formula & symmetry & system & theory & result \\
\hline
CrW2CN2 & Amm2, #38 & under uniaxial strain of +1% in the [100] direction & DFT-PBE & cell volume per atom 9.7 Å^3/atom \\
Sn4Ge3C & P-43m, #215 & - & CHGNet 0.3.0 (machine-learned potential) & cell volume per atom 25.6 Å^3/atom \\
Ga2AlPAs2 & Cm & +2% biaxial strain in the (001) plane, other dimensions held & GFN1-xTB (tight binding) & strain energy 7.550 meV atom⁻¹; average in-plane stress (tensile positive) 2.577 GPa \\
W3MoO12 & P4/mmm, #123 & - & SevenNet-0 (machine-learned potential) & lowest optical phonon frequency at Γ (imaginary shown as negative) -228.7 cm^-1 \\
CdHgTe2 & P3m1 & at 4 GPa & DFT (LDA) & ΔV/V_0 -7.005 % \\
CsCl-type YZn & - & (111) in-plane biaxial strain of -2% & DFT-PBEsol & lowest optical phonon frequency at Γ (imaginary shown as negative) 139.1 cm^-1 \\
ScZn2Te3H & P-6m2 & - & optB88-vdW & cell volume per atom 21.4 Å^3/atom \\
PdNi & Imma, #74 & - & DFT-PBEsol & ρ_calc 10.82 g/cm3; average nearest-neighbor distance 2.589 Å; unit-cell edge length a 5.240 Å; lattice parameter b 7.472 Å; cell parameter along the c axis 5.177 Å \\